compound, symmetry, case, functional, remark, result, experimental value
orthorhombic Co2H6SnZr, Amm2, spin-restricted, r2SCAN, -, electronic density of states near the Fermi level (within about 0.2 eV) 0.455 states/eV per atom, -
hexagonal B2C2Cd3Pb3, P-6m2, -, SCAN, -, electronic density of states near the Fermi level (within about 0.2 eV) 0.400 states/eV per atom, -
Mg4CuO5, I4/mmm, -, LDA, -, electronic density of states near the Fermi level (within about 0.2 eV) 0.289 states/eV per atom, -
monoclinic HfPdSe4, P2/m, biaxially strained by +1% in the (100) plane, rev-vdW-DF2, -, electronic density of states near the Fermi level (within about 0.2 eV) 0.262 states/eV per atom; E(ε) − E(0) 1.235 meV/atom; mean biaxial stress (tension positive) 0.940 GPa, -
GeCuPF, P4/mmm, on the lattice of SnCuPF, PBE, -, electronic density of states near the Fermi level (within about 0.2 eV) 0.247 states/eV per atom; mean Fermi speed 8.931 10⁵ m/s; Hill shear modulus 23.11 GPa; aggregate Young's modulus Y (VRH) 55.97 GPa; elastic constant C11 43.06 GPa; elastic constant C12 -2.65 GPa, -
monoclinic HfSi6TiW, P2, -, LDA, -, electronic density of states near the Fermi level (within about 0.2 eV) 0.251 states/eV per atom, -
In2GaNAs2, P3m1, -, PBEsol, -, electronic density of states near the Fermi level (within about 0.2 eV) 0.184 states/eV per atom, -
tetragonal C3TaTiV, I4mm, biaxially strained by +0.8% in the (001) plane, PBEsol, -, electronic density of states near the Fermi level (within about 0.2 eV) 0.438 states/eV per atom; E(ε) − E(0) 2.879 meV/atom; mean biaxial stress (tension positive) 5.726 GPa, -
B2 CoFe, Pm-3m, -3.6% biaxial strain in the (001) plane, PBEsol, -, electronic density of states near the Fermi level (within about 0.2 eV) 0.824 states/eV per atom; mean Fermi speed 3.469 10⁵ m/s; spin polarization ratio near the Fermi energy -65.46 %; largest atomic spin magnetic moment 2.621 Bohr magnetons; mean biaxial stress (tension positive) -7.553 GPa, unstrained CoFe (Pm-3m): ordered moment 2.9 μB (for Fe)
TiIrO4, Cmmm, +3.6% shear strain between [010] and [100], RPBE, -, electronic density of states near the Fermi level (within about 0.2 eV) 0.397 states/eV per atom, -
FeNiB2, Pmc21, -, PBE, doubtful, electronic density of states near the Fermi level (within about 0.2 eV) 0.214 states/eV per atom, -
monoclinic Pt3Si4Ti, Pm, -, PBEsol, -, electronic density of states near the Fermi level (within about 0.2 eV) 0.566 states/eV per atom, -
tetragonal BiNbO6Sr2, P4/mmm, -, PBEsol, -, electronic density of states near the Fermi level (within about 0.2 eV) 0.133 states/eV per atom, -
orthorhombic Ge9Pb, Imm2, -3% [100] uniaxial strain, GFN1-xTB (tight binding), -, "electronic density of states near the Fermi level (within about 0.2 eV) 0.070 states/eV per atom; E(ε) − E(0) 5.739 meV/atom; σ (uniaxial, tension positive) -2.377 GPa", -
hexagonal close-packed technetium, -, -, r2SCAN, -, electronic density of states near the Fermi level (within about 0.2 eV) 1.065 states/eV per atom; mean Fermi speed 5.080 10⁵ m/s, -
monoclinic Ge3Ni3PdSi, Pm, -, r2SCAN, -, electronic density of states near the Fermi level (within about 0.2 eV) 0.262 states/eV per atom, -
SnAs, Fm-3m, on the lattice of SnP, r2SCAN, -, electronic density of states near the Fermi level (within about 0.2 eV) 0.281 states/eV per atom; mean Fermi speed 16.03 10⁵ m/s, -
TaReS4, P-6m2, -, PBE, -, electronic density of states near the Fermi level (within about 0.2 eV) 0.679 states/eV per atom; spin polarization ratio near the Fermi energy 11.93 %; largest atomic spin magnetic moment 0.290 Bohr magnetons, -
trigonal AlAs2B3N2, P3m1, -, r2SCAN, -, electronic density of states near the Fermi level (within about 0.2 eV) 0.023 states/eV per atom, -
tetragonal MgGaCH, P4/mmm, lattice fixed to that of MgAlCH, PBEsol, -, electronic density of states near the Fermi level (within about 0.2 eV) 0.119 states/eV per atom, -
NiAs-type chromium(II) telluride, -, -, PBEsol, not the ground state, electronic density of states near the Fermi level (within about 0.2 eV) 1.248 states/eV per atom; largest atomic spin magnetic moment 3.325 Bohr magnetons, "ordered moment 2.45 μB (NiAs type, for Cr)"
L10 FeNi, -, +1.5% [100] uniaxial strain, optB88-vdW, -, "electronic density of states near the Fermi level (within about 0.2 eV) 0.636 states/eV per atom; mean Fermi speed 4.684 10⁵ m/s; spin polarization ratio near the Fermi energy -47.03 %; largest atomic spin magnetic moment 2.586 Bohr magnetons; E(ε) − E(0) 1.733 meV/atom; σ (uniaxial, tension positive) 3.016 GPa", "unstrained Fe0.5Ni0.5 (alloy, Fm-3m): ordered moment 2.6 μB (for Fe, neutron diffraction and magnetometry)"
cubic CaO3W, Pm-3m, -, PBEsol, -, electronic density of states near the Fermi level (within about 0.2 eV) 0.320 states/eV per atom, -
SiC3, Pmm2, -, PBE+D3, -, electronic density of states near the Fermi level (within about 0.2 eV) 0.054 states/eV per atom, -